Computed values

Q: What does GGA-PBE give for Y<sub>2</sub>Cl<sub>3</sub> in C2/m, no. 12 ((001) in-plane biaxial strain of +3.6%, no out-of-plane cell relaxation) (remark: doubtful)?
A: The hole mass (harmonic mean over directions) is 2.908 m_e.

Task: estimate the r²SCAN result for ilmenite-type SnZnO<sub>3</sub>.
Answer: formation energy -1.72 eV per atom

Task: estimate the PBE+U result for Cr<sub>4</sub>CoFeO<sub>8</sub> in Imm2, no. 44.
Answer: volume 11.0 Å³ per atom

Q: What does EAM (force field) give for Ag<sub>3</sub>Co in R-3m, no. 166?
A: The volume is 15.7 Å³ per atom.